DFT results

We ran a learned potential, which relaxed it where DFT didn't on intermetallic Y2Zr3Pt2Sn (space group Cmcm) and found that its equilibrium volume predicted by a machine-learned interatomic potential is 21.93 A^3/atom, its formation energy (MLIP relaxation, no DFT) is -0.804 eV per atom and its ΔE_hull from MLFF-only structural relaxation is 85 meV atom⁻¹.
When Ac2BiTe (space group I41/amd) is calculated with DFT (r2SCAN), the heat of formation is -1.6 eV per atom.
When Bi2NF3(001) surface (space group C2) is calculated with r²SCAN+rVV10, the VBM depth below vacuum is 5.5 eV.
When B(SMe)3 at 250 °C is calculated with our DFT code (PBE-D3), the energy of reaction on the oxide is -0.35 eV and the log₁₀(selectivity for oxide) is -1.34.
When H at an interstitial site in erbium cobalt silicide (ErCo2Si2) (space group I4/mmm) is calculated with DFT (r2SCAN) (remark: 4f moments left out), the H–host binding energy for a single guest atom is -0.30 eV, the volume occupied by a single inserted H atom is 3.0 Å3 and the ΔM_tot of the cell on adding one H atom is 1.24 Bohr magnetons.
We ran DFT (r2SCAN) on DyPdAuSi2 (space group I-4m2) (remark: 4f levels left out) and found that its calculated Eg is 0.0 eV.
When zirconium manganese beryllium arsenide (Zr3Mn3BeAs2) (space group P-62m) is calculated with DFT (r2SCAN), the calculated Eg is 0.0 eV.
When Ce2H3N3 (space group Pm) is calculated with r²SCAN+rVV10, the net magnetization is 0.0 Bohr magnetons per atom.
When ZrO2 with an O vacancy on a threefold site next to Al (Δμ(O) = −4 eV) is calculated with VASP (PBEsol, Makov-Payne) (remark: Fermi level 2 eV below the conduction edge), the E^f is 1.28 eV.
When ZrSiTe (space group P4/nmm) is calculated with DFT (r2SCAN), the D_calc is 5.87 g/cm³, the cohesive energy of the solid is 5.11 eV per atom and the electronic density of states at the Fermi level N(EF) is 0.228 per eV per atom. In the lab, it shows a density of 6.309 g/cm³ (tetragonal, X-ray density from lattice parameters).
We ran DFT-PBE on thorium ruthenium antimonide (ThRuSb) (space group F-43m) and found that its cell volume per atom is 25 A^3/atom.
When SrCaH3(BH4) (space group P21/c) is calculated with DFT (r2SCAN), the net magnetization is 0.0 Bohr magnetons per atom.